crystal; system; theory; remark; result
defect complex of an oxygen vacancy and an added nitrogen atom near the a-HfO2/a-In3GaZn2O8 heterointerface; a-In3GaZn2O8 side of interface 2, d = 0.5 Å; r²SCAN; "one site in one model; one charge is only metastable; the glass itself may hold the carrier; the same calculation in HSE06 missed its lab check"; (+1/0) charge transition level above the a-In3GaZn2O8 VBM 1.24 eV
H interstitial near the amorphous Al2O3/amorphous In3GaZn2O8 interface; distance to interface 2 = 3.3 Å, in a-In3GaZn2O8, CN(O) = 1 at q = +1, CN(In) = 1 and CN(Zn) = 1 at q = -1; HSE06; "one site in one model; one charge is only metastable; the glass itself may hold the carrier; this method missed its lab check"; "(+1/-1) charge transition level above the a-In3GaZn2O8 VBM 2.74 eV; trap level (+1/-1) below EC of a-In3GaZn2O8 -0.47 eV; (+1/-1) charge transition level above the a-Al2O3 VBM 3.23 eV; trap level (+1/-1) below EC of a-Al2O3 2.21 eV"